DFT results

Formula	Symmetry	Method	Result
TaTe$_3$	No. 63	rev-vdW-DF2	D$_{calc}$ 8.81 g/cc; energy relative to competing phases 1 meV/atom; total density of states (TDOS) at E$_F$ 0.48 per eV per atom
BiIn$_2$Se$_4$	No. 74	r2SCAN+rVV10	D$_{calc}$ 6.14 g/cc; energy relative to competing phases 87 meV/atom; atomization energy per atom 3.17 eV atom⁻¹; total density of states (TDOS) at E$_F$ 0.24 per eV per atom
Te3Se	C2/m	rev-vdW-DF2	D$_{calc}$ 6.46 g/cc; energy relative to competing phases 56 meV/atom; total density of states (TDOS) at E$_F$ 0.54 per eV per atom
Bi$_2$(SeO$_3$)$_3$	No. 14	r2SCAN+rVV10	D$_{calc}$ 6.32 g/cc; energy relative to competing phases -50 meV/atom; atomization energy per atom 3.88 eV atom⁻¹
CrSb3(PO4)6	R3	r2SCAN+U	D$_{calc}$ 3.71 g/cc; energy relative to competing phases -15 meV/atom
CdZn4O5	I-4m2	r2SCAN	D$_{calc}$ 5.99 g/cc; energy relative to competing phases 38 meV/atom; atomization energy per atom 3.64 eV atom⁻¹
ZrCu4Si2	R-3m	r2SCAN	D$_{calc}$ 6.96 g/cc; energy relative to competing phases 38 meV/atom; atomization energy per atom 4.72 eV atom⁻¹; total density of states (TDOS) at E$_F$ 0.29 per eV per atom
Ni$_3$AlO$_6$	No. 146	r2SCAN	D$_{calc}$ 5.61 g/cc; atomization energy per atom 5.05 eV atom⁻¹; total density of states (TDOS) at E$_F$ 0.39 per eV per atom